Simulation summary

GaCo₂Fe in Fm3̄m, #225, Al_Fe, substituted fraction x = 1/8; DFT (r2SCAN); average DOS within approximately ±0.4 eV of the Fermi level: 0.500 states/eV per atom; spin polarization near E_F: -21.45 %; total spin moment per cell: 36.94 μB; maximum local spin moment: 2.974 μB
WTiB₂ in Amm2, #38, W_Ti⁰, cell size N_atoms = 28; HISS; average DOS within approximately ±0.4 eV of the Fermi level: 0.207 states/eV per atom
Sn₃Si₂ in Imma, #74; DFT (PBEsol); average DOS within approximately ±0.4 eV of the Fermi level: 0.134 states/eV per atom; VRH shear modulus G: 29.70 GPa; Hill-averaged Young's modulus: 75.61 GPa; Poisson's ratio (Voigt–Reuss–Hill average): 0.273; empirically predicted hardness H_V: 4.485 GPa; longitudinal sound velocity v_l (polycrystalline): 4.426 km/s
Ga₂NiSc₆ in P6̄2m, #189, Va_Sc⁰ (14-fold site), cell size N_atoms = 27; hybrid DFT (HSE06); average DOS within approximately ±0.4 eV of the Fermi level: 0.610 states/eV per atom; spin polarization near E_F: 27.02 %; maximum local spin moment: 0.335 μB
CoRu₅Ta₂ in P4/mmm, #123; DFT (PBEsol); average DOS within approximately ±0.4 eV of the Fermi level: 1.131 states/eV per atom
Fe₂GeSi in P4/mmm, #123, Al_Si, substituted fraction x = 1/8; DFT (PBEsol) (remark: doubtful: the average over energy may be far from the value at the Fermi level itself, and can even change the other way); average DOS within approximately ±0.4 eV of the Fermi level: 0.376 states/eV per atom
NbTa₂HfC₄ in R3m, #160, W_Hf, substituted fraction x = 1/4; DFT (PBEsol); average DOS within approximately ±0.4 eV of the Fermi level: 0.318 states/eV per atom
AuAg₅CuPd in Fmm2, #42; DFT (r2SCAN) (remark: doubtful); average DOS within approximately ±0.4 eV of the Fermi level: 0.301 states/eV per atom